LAK on r2SCAN geometries gives an O atom (bonded to 3 In and 1 Zn at 2.10 to 2.28 Å) in a-InGaZnO₄ obtained at a quenching rate of 270 K ps⁻¹ (pristine, quenched model 2) (remark: such values missed their lab check; a learned potential made the glass) a ¹⁷O quadrupolar coupling constant C_Q of -3.18 MHz. r2SCAN predicts that an O atom (bonded to 3 In and 1 Ga; 3.41 Å from the defect) at an O vacancy (charge +2; the missing O was bonded to 3 In and 1 Zn; nearest metals In at 2.2 Å, In at 2.2 Å, In at 2.4 Å, Zn at 2.9 Å and In at 3.6 Å) in amorphous In-Ga-Zn-O (In:Ga:Zn = 2:1:1) (remark: such values missed their lab check; a learned potential made the glass; includes a lasting rearrangement of the glass) has a ¹⁷O quadrupolar coupling constant C_Q of -2.69 MHz and an asymmetry ηQ of the quadrupole coupling tensor of 0.72. r2SCAN predicts that an O atom (bonded to 1 In, 2 Ga and 1 Zn at 1.87 to 2.43 Å) in amorphous In-Ga-Zn-O (In:Ga:Zn = 2:2:1) (pristine, quenched model 6) (remark: such values missed their lab check; a learned potential made the glass; the sign means little, as η is near 1) has a ¹⁷O quadrupolar coupling constant C_Q of -3.39 MHz and an asymmetry ηQ of the quadrupole coupling tensor of 0.95. r2SCAN predicts that an O atom (bonded to 3 In and 1 Ga; 3.17 Å from the defect) at an O vacancy holding one H (charge -1; as H on metal; the missing O was bonded to 2 In and 1 Ga; nearest metals In at 1.9 Å, In at 2.1 Å, Ga at 2.9 Å, In at 3.1 Å and Ga at 3.2 Å) in amorphous In-Ga-Zn-O (In:Ga:Zn = 4:2:3) (remark: such values missed their lab check; a learned potential made the glass; it may ionize in a larger cell; metals trap two of the electrons, and in HSE06 such forms are almost never as stable as charge +1; includes a lasting rearrangement of the glass; the sign means little, as η is near 1) has a ¹⁷O quadrupolar coupling constant C_Q of -4.04 MHz and an asymmetry ηQ of the quadrupole coupling tensor of 0.91. HSE06 on r2SCAN geometries predicts that an O atom (bonded to 2 In and 2 Ga; 3.83 Å from the defect) at an O vacancy (charge 0; the missing O was bonded to 1 In and 2 Ga; nearest metals Ga at 2.0 Å, In at 2.0 Å, Ga at 2.7 Å, Ga at 3.2 Å and In at 3.5 Å) in amorphous oxide of In and Ga in the atomic ratio 3:1 (remark: such values missed their lab check; a learned potential made the glass) has a ¹⁷O quadrupolar coupling constant C_Q of -1.91 MHz. LAK on r2SCAN geometries predicts that an O atom (neighbours In at 2.04 Å (which has 5 O), In at 2.07 Å (4 O), In at 2.25 Å (4 O); 3.54 Å from the defect) at an O vacancy (charge 0; the missing O was bonded to 2 In and 1 Ga; nearest metals In at 1.8 Å, In at 2.3 Å, Ga at 2.6 Å, Ga at 3.0 Å and Ga at 3.3 Å) in amorphous In-Ga-Zn-O (In:Ga:Zn = 3:2:1) (remark: such values missed their lab check; a learned potential made the glass; it may ionize in a larger cell) has a ¹⁷O quadrupolar coupling constant C_Q of 5.45 MHz and an asymmetry ηQ of the quadrupole coupling tensor of 0.56. LAK on r2SCAN geometries gives an O atom (bonded to 3 In and 1 Zn; 3.14 Å from the defect) at interstitial H (charge +1; as a hydroxyl; nearest metals In at 2.5 Å, In at 2.6 Å, Zn at 2.8 Å, In at 3.1 Å and Ga at 3.3 Å) in amorphous In-Ga-Zn-O (In:Ga:Zn = 10:1:1) (remark: such values missed their lab check; a learned potential made the glass) a ¹⁷O quadrupolar coupling constant C_Q of 2.57 MHz. r2SCAN gives an O atom (bonded to 2 In, 1 Ga and 1 Zn; 2.78 Å from the defect) at an O vacancy holding one H (charge +1; as H on metal; the missing O was bonded to 2 In, 1 Ga and 1 Zn; nearest metals In at 2.1 Å, Ga at 2.1 Å, In at 2.2 Å, Zn at 2.4 Å and Zn at 3.4 Å) in amorphous In-Ga-Zn-O (In:Ga:Zn = 4:1:1) (remark: such values missed their lab check; a learned potential made the glass; the sign means little, as η is near 1) a ¹⁷O quadrupolar coupling constant C_Q of -2.42 MHz and an asymmetry ηQ of the quadrupole coupling tensor of 0.92. r2SCAN predicts that an O atom (bonded to 1 In, 1 Ga and 1 Zn; to 2 In, 1 Ga and 1 Zn without the defect; 2.59 Å from the defect) at an O vacancy (charge +2; the missing O was bonded to 1 In, 2 Ga and 1 Zn; nearest metals Zn at 2.0 Å, In at 2.1 Å, Ga at 2.2 Å, Ga at 2.3 Å and In at 3.7 Å) in amorphous In-Ga-Zn-O (In:Ga:Zn = 3:1:2) (remark: such values missed their lab check; a learned potential made the glass; includes a lasting rearrangement of the glass) has a ¹⁷O quadrupolar coupling constant C_Q of -2.70 MHz and an asymmetry ηQ of the quadrupole coupling tensor of 0.63. r2SCAN with semicore states predicts that an O atom (bonded to 1 Ga and 3 Zn at 1.93 to 2.17 Å) in amorphous Ga-Zn oxide (Ga:Zn = 1:5) (defect-free, quenched sample 1) (remark: such values missed their lab check; a learned potential made the glass) has a ¹⁷O quadrupolar coupling constant C_Q of 3.05 MHz. r2SCAN gives an O atom (bonded to 3 Ga; 3.29 Å from the defect) at interstitial H (charge -1; as a hydroxyl; nearest metals Ga at 2.6 Å, Ga at 2.6 Å, Ga at 2.8 Å, Ga at 2.9 Å and Ga at 3.1 Å) in Ga₂O₃ in the amorphous phase (remark: such values missed their lab check; a learned potential made the glass; metals trap two of the electrons, and in HSE06 such forms are almost never as stable as charge +1; includes a lasting rearrangement of the glass) a ¹⁷O quadrupolar coupling constant C_Q of 6.54 MHz and an asymmetry ηQ of the quadrupole coupling tensor of 0.33. LAK on r2SCAN geometries gives an O atom (bonded to 3 In; 3.10 Å from the defect) at an O vacancy holding one H (charge -1; as H on metal; the missing O was bonded to 3 In and 1 Zn; nearest metals In at 1.8 Å, In at 2.0 Å, Zn at 2.1 Å, In at 3.2 Å and In at 3.4 Å) in amorphous oxide of In and Zn in the atomic ratio 2:1 (remark: such values missed their lab check; a learned potential made the glass; it may ionize in a larger cell; metals trap two of the electrons, and in HSE06 such forms are almost never as stable as charge +1; includes a lasting rearrangement of the glass) a ¹⁷O quadrupolar coupling constant C_Q of 4.93 MHz. r2SCAN predicts that an O atom (bonded to 2 In and 2 Zn; 2.79 Å from the defect) at an O vacancy (charge +2; the missing O was bonded to 2 In and 2 Zn; nearest metals Zn at 1.8 Å, In at 2.3 Å, Zn at 2.9 Å, In at 2.9 Å and Zn at 3.2 Å) in amorphous In-Ga-Zn-O (In:Ga:Zn = 2:1:2) (remark: such values missed their lab check; a learned potential made the glass) has a ¹⁷O quadrupolar coupling constant C_Q of -2.15 MHz and an asymmetry ηQ of the quadrupole coupling tensor of 0.47. LAK on r2SCAN geometries predicts that an O atom (bonded to 2 Ga and 1 Zn; 3.45 Å from the defect) at interstitial H (charge -1; as H on metal; nearest metals In at 1.8 Å, Ga at 2.2 Å, Ga at 2.7 Å, Zn at 3.1 Å and In at 3.1 Å) in amorphous In-Ga-Zn-O (In:Ga:Zn = 1:2:1) (remark: such values missed their lab check; a learned potential made the glass; usually not the lowest form at this charge) has a ¹⁷O quadrupolar coupling constant C_Q of 4.90 MHz. LAK on r2SCAN geometries gives an O atom (neighbours Ga at 1.82 Å (which has 4 O), Ga at 1.87 Å (4 O), Zn at 2.01 Å (4 O); 2.41 Å from the defect) at interstitial H (charge -1; as H on metal; nearest metals Ga at 1.7 Å, Zn at 1.8 Å, Ga at 2.2 Å, Ga at 2.6 Å and In at 3.5 Å) in amorphous In-Ga-Zn-O (In:Ga:Zn = 1:3:6) (remark: such values missed their lab check; a learned potential made the glass; usually not the lowest form at this charge) a ¹⁷O quadrupolar coupling constant C_Q of 4.76 MHz and an asymmetry ηQ of the quadrupole coupling tensor of 0.19. LAK on r2SCAN geometries gives an O atom (bonded to 3 In and 1 Ga; to 2 In and 1 Ga without the defect; 2.28 Å from the defect) at interstitial H (charge -1; as H on metal; nearest metals In at 1.8 Å, Ga at 1.9 Å, In at 2.8 Å, In at 3.0 Å and In at 3.2 Å) in amorphous In-Ga-Zn-O (In:Ga:Zn = 3:1:1) (remark: such values missed their lab check; a learned potential made the glass; usually not the lowest form at this charge) a ¹⁷O quadrupolar coupling constant C_Q of 3.78 MHz.